DFT results

reaction Ru(dmbd)(CO)3* → Ru(CO)3* + dmbd* on Ru(10-15) precovered with 11.8 H per nm², 1.69 nm² cell, dmbd: 2,3-dimethylbutadiene by harmonic transition-state theory on optB88-vdW//rev-vdW-DF2 (remark: the same calculation in rev-vdW-DF2 missed its lab check on clean surfaces' barriers; an adsorbed state may be short-lived; it may split as it lands; DFT didn't follow the whole path; may be too fast, as any rise to the separated fragments isn't counted) → log10 k_fwd (s⁻¹) at 200 °C 4.3, log10 k_fwd (s⁻¹) at 300 °C 5.5, log10 k_fwd (s⁻¹) at 400 °C 6.4
AlCpCl2(ads) → AlCpCl(ads) + Cl(ads) on Al/Ru-terminated RuAl (110) by harmonic transition-state theory on RPBE//rev-vdW-DF2 (remark: an adsorbate's ring lies on the surface, and has nearly left its metal) → log10 k_fwd (s⁻¹) at 200 °C 10.7, log10 k_fwd (s⁻¹) at 300 °C 11.1, log10 k_fwd (s⁻¹) at 400 °C 11.4, log10 k_b (s⁻¹ per site, unit coverages) at 300 °C 12.7
reaction CN* → C* + N* on Al/Cu-terminated θ-CuAl2(101) by harmonic transition-state theory on rev-vdW-DF2 (remark: this method missed its lab check on barriers; the saddle has no imaginary mode on a rigid slab; the surface itself rearranges) → log10 k_fwd (s⁻¹) at 200 °C -2.7, log10 k_fwd (s⁻¹) at 300 °C -0.1, log10 k_fwd (s⁻¹) at 400 °C 1.8
splitting of surface-bound SiH into adsorbed hydrogen and silicon atoms on Rh(100) by harmonic transition-state theory on optB88-vdW//rev-vdW-DF2 (remark: the same calculation in rev-vdW-DF2 missed its lab check on barriers; the saddle is mainly another motion than the bond's breaking) → log10 k_fwd (s⁻¹) at 200 °C 7.3, log10 k_fwd (s⁻¹) at 300 °C 8.3, log10 k_fwd (s⁻¹) at 400 °C 9.1, log10 k_b (s⁻¹ per site, unit coverages) at 300 °C 6.3